First-principles data

At the HSE06 level, La2Rh4IrAs3 (space group P-4m2) shows a density of states within about 0.2 eV of the Fermi level of 0.618 states/eV per atom.

In experiments on unstrained SnGa4S7 (monoclinic, Pc), the band gap is 3.1 eV. At the r2SCAN level, SnGa4S7 (space group No. 7) (-1% biaxial strain in the (001) plane) shows a theoretical smallest direct gap of 3.074 eV.

At the r2SCAN level, PbMg2Se2Te (space group No. 71) (+1.5% uniaxial strain along [001]) shows an electron effective mass of 0.32 m_e.

At the r2SCAN level, CaOF (space group No. 12) (remark: doubtful) shows a hole mass (harmonic mean over directions) of 7.573 m_e.

At the PBEsol level, TaVPt2 (space group No. 123) shows a volume of 14.8 Å³/atom.

According to PBEsol, LaAg5 (space group No. 216) has a density of states within about 0.2 eV of the Fermi level of 0.540 states/eV per atom, a shear modulus (Hill average) of 29.35 GPa, a Young's modulus (Hill average) of 79.88 GPa, an elastic constant C11 of 132.5 GPa, an elastic constant C12 of 77.51 GPa and an elastic constant C44 of 30.65 GPa.

According to rev-vdW-DF2, an atomically thin sheet of GeBi2Se4 (remark: doubtful) has a work function of 5.02 eV.

At the optB88-vdW level, Ir2Co3Ag (space group No. 156) shows a volume of 13.5 Å³/atom.

At the MACE-MPA-0 (machine-learned potential) level, CuSb2PtO6 (space group No. 146) shows a shear modulus (Hill average) of 12.67 GPa, a Young's modulus (Hill average) of 34.19 GPa, an elastic constant C11 of 111.3 GPa, an elastic constant C12 of 76.10 GPa, an elastic constant C13 of 8.58 GPa and an elastic constant C33 of 31.67 GPa.

At the PBEsol level, Co7Ni3 (space group C2/m) (remark: without LO-TO splitting) shows a highest zone-center phonon of 276 cm-1.

According to vdW-DF-C09, GeSbF5 (space group P1) (remark: doubtful: it includes the strain energy of another functional's geometry) has a formation energy of -2.23 eV/atom.

According to r2SCAN, Sr2ZnH6 (space group No. 139) has an electron effective mass of 0.44 m_e.